Calculated properties

Calculations on Sc<sub>2</sub>Mg<sub>2</sub>Tc (space group I4/mmm) with r2SCAN meta-GGA yield a first-neighbor distance r(Sc–Tc) of 2.78 Å and a Mg–Mg nearest-neighbor distance of 3.09 Å.
Calculations on Rb5PtAs2 (space group P63/mmc) with r2SCAN+rVV10 yield a first-neighbor distance r(Pt–As) of 2.41 Å, a first-neighbor distance r(Rb–Pt) of 3.39 Å and a first-neighbor distance r(Rb–As) of 3.44 Å.
Calculations on Nd<sub>2</sub>B<sub>5</sub> (space group C2/c) with r2SCAN meta-GGA yield a B–B nearest-neighbor distance of 1.61 Å and a first-neighbor distance r(Nd–B) of 2.69 Å.
Calculations on Ba<sub>12</sub>Zn<sub>6</sub>Al (space group Im-3) with r2SCAN meta-GGA yield a Zn–Zn nearest-neighbor distance of 2.53 Å, a first-neighbor distance r(Ba–Zn) of 3.41 Å and a first-neighbor distance r(Ba–Al) of 4.08 Å.
With r2SCAN+rVV10, we obtain for CsH4I3 (space group C2/m) a H–H nearest-neighbor distance of 0.75 Å, an I–I nearest-neighbor distance of 2.95 Å and a first-neighbor distance r(Cs–H) of 3.34 Å.
With r2SCAN+rVV10, we obtain for Co(BrO<sub>4</sub>)<sub>2</sub>·6H<sub>2</sub>O (space group P-3m1) a first-neighbor distance r(H–O) of 0.97 Å, a first-neighbor distance r(Br–O) of 1.62 Å and a first-neighbor distance r(Co–O) of 2.07 Å.
With r2SCAN+rVV10, we obtain for NiPdTaTe<sub>3</sub> (space group P2<sub>1</sub>/m) a Ni–Ni nearest-neighbor distance of 2.50 Å, a first-neighbor distance r(Ni–Te) of 2.53 Å, a first-neighbor distance r(Ni–Ta) of 2.63 Å and a first-neighbor distance r(Pd–Te) of 2.64 Å.
With r2SCAN meta-GGA, we obtain for ZrRu<sub>4</sub>Zn<sub>2</sub>Ge (space group P4/mmm) a first-neighbor distance r(Ru–Ge) of 2.58 Å, a first-neighbor distance r(Ru–Zn) of 2.58 Å and a first-neighbor distance r(Zr–Ru) of 2.73 Å.
Calculations on K<sub>3</sub>Pd<sub>2</sub>O<sub>4</sub> (space group Cmcm) with r2SCAN meta-GGA yield a first-neighbor distance r(Pd–O) of 1.99 Å and a first-neighbor distance r(K–O) of 2.62 Å.
With r2SCAN+U, we obtain for Na2SrVO(PO4)2 (space group Pnma) a first-neighbor distance r(P–O) of 1.52 Å, a first-neighbor distance r(V–O) of 1.61 Å, a first-neighbor distance r(Na–O) of 2.26 Å and a first-neighbor distance r(Sr–O) of 2.40 Å.
With r2SCAN meta-GGA, we obtain for Ba2LaMg9 (space group R-3m) a Mg–Mg nearest-neighbor distance of 3.04 Å, a first-neighbor distance r(La–Mg) of 3.66 Å and a first-neighbor distance r(Ba–Mg) of 3.74 Å.
Calculations on TmPt2Si (space group Pnma) with r2SCAN meta-GGA yield a first-neighbor distance r(Pt–Si) of 2.46 Å and a first-neighbor distance r(Tm–Si) of 2.91 Å.
Calculations on Sc<sub>2</sub>Rh<sub>3</sub>Si<sub>5</sub> (space group C2/c) with r2SCAN meta-GGA yield a first-neighbor distance r(Rh–Si) of 2.29 Å and a first-neighbor distance r(Sc–Si) of 2.90 Å.
With r2SCAN+rVV10, we obtain for K<sub>4</sub>Ce<sub>3</sub>ThSe<sub>8</sub> (space group R-3m) a first-neighbor distance r(Th–Se) of 2.95 Å, a first-neighbor distance r(Ce–Se) of 2.99 Å and a first-neighbor distance r(K–Se) of 3.28 Å.
With r2SCAN+rVV10, we obtain for C<sub>16</sub>H<sub>22</sub>Cl<sub>2</sub>N<sub>2</sub>O<sub>6</sub>PdS<sub>2</sub> (space group P-1) a first-neighbor distance r(N–Pd) of 2.02 Å and a first-neighbor distance r(Pd–Cl) of 2.31 Å.
Calculations on Ti2MnRh5 (space group Pbam) with r2SCAN meta-GGA yield a first-neighbor distance r(Mn–Rh) of 2.58 Å and a first-neighbor distance r(Ti–Rh) of 2.61 Å.
Calculations on Y<sub>4</sub>SbS<sub>2</sub> (space group Cmcm) with r2SCAN meta-GGA yield a first-neighbor distance r(Y–S) of 2.67 Å and a first-neighbor distance r(Y–Sb) of 3.05 Å.
Calculations on Ta<sub>3</sub>Mn<sub>7</sub>FeAl (space group P3m1) with r2SCAN meta-GGA yield a Mn–Mn nearest-neighbor distance of 2.36 Å, a first-neighbor distance r(Mn–Fe) of 2.42 Å, a first-neighbor distance r(Mn–Al) of 2.77 Å and a first-neighbor distance r(Ta–Mn) of 2.80 Å.
Calculations on Ti<sub>2</sub>Mn<sub>5</sub>FeB<sub>2</sub> (space group P4/mbm) with r2SCAN meta-GGA yield a first-neighbor distance r(Mn–B) of 2.16 Å, a first-neighbor distance r(Mn–Fe) of 2.49 Å and a first-neighbor distance r(Ti–B) of 2.54 Å.
With r2SCAN meta-GGA, we obtain for Sn6TaOF15 (space group Cc) a first-neighbor distance r(Ta–O) of 1.82 Å, a first-neighbor distance r(Ta–F) of 1.92 Å and a first-neighbor distance r(Sn–F) of 2.05 Å.
Calculations on Cs<sub>3</sub>EuF<sub>7</sub> (space group Cm) with r2SCAN meta-GGA yield a first-neighbor distance r(Eu–F) of 2.18 Å and a first-neighbor distance r(Cs–F) of 2.89 Å.
Calculations on Na4Cr2O8·3H2O (space group Fdd2) with r2SCAN meta-GGA yield a first-neighbor distance r(O–H) of 0.97 Å, a first-neighbor distance r(Cr–O) of 1.63 Å and a first-neighbor distance r(Na–O) of 2.30 Å.
Calculations on La2Pd4AuAs3 (space group P-4m2) with r2SCAN meta-GGA yield a first-neighbor distance r(Pd–As) of 2.42 Å, a first-neighbor distance r(Pd–Au) of 2.62 Å and a first-neighbor distance r(La–Pd) of 3.34 Å.
Calculations on LaPdSi<sub>2</sub> (space group Cmcm) with r2SCAN meta-GGA yield a first-neighbor distance r(Pd–Si) of 2.44 Å, a Si–Si nearest-neighbor distance of 2.45 Å and a first-neighbor distance r(La–Si) of 3.25 Å.